First-principles data

Task: estimate the PBEsol result for Sn3Si5C4Ge4 (P3m1) (at 7.5 GPa).
Answer: volume 16.4 Å³/atom

Q: What does HSE06@PBE give for LuKS$_{2}$ (R-3m, no. 166)?
A: The calculated smallest direct gap is 4.350 eV.

Task: estimate the PBE+D3 result for Au$_{2}$Li (P-3m1, no. 164).
Answer: density of states within about 0.2 eV of the Fermi level 0.236 states/eV per atom and mean Fermi velocity 13.80 10⁵ m/s

Task: estimate the WC result for Ge$_{2}$SbGaTe$_{5}$ (P3m1, no. 156) ((0001) in-plane biaxial strain of +1%, no out-of-plane cell relaxation).
Answer: density of states within about 0.2 eV of the Fermi level 0.288 states/eV per atom

Q: What does SevenNet-0 (machine-learned potential) give for GaY$_{2}$BN$_{4}$ (P3m1, no. 156) (P = 3 GPa)?
A: The volume is 13.7 Å³/atom.

Task: estimate the SevenNet-0 (machine-learned potential) result for ordered Mg$_{0.25}$Zn$_{0.75}$S (Pmm2, no. 25) ((001) biaxial strain, ε = +3%).
Answer: volume 21.4 Å³/atom

Q: What does PET-MAD-S 1.6 (machine-learned potential) give for HfSnO4 (Cmmm) (-0.5% uniaxial strain along [010])?
A: The volume is 12.3 Å³/atom.

Q: What does r2SCAN give for VBiO$_{4}$ (P-4m2, no. 115) (remark: doubtful: it includes the strain energy of another functional's geometry)?
A: The formation energy is -1.58 eV/atom.